Computed values

Calculations on Sr2ZrSnO6 (P4/m) with DFT (PBEsol) yield a volume of 14 A^3/atom. With DFT (PBE), we obtain for Er4Mn3Ga8Ge8 (P4/mmm) a volume of 18 A^3/atom.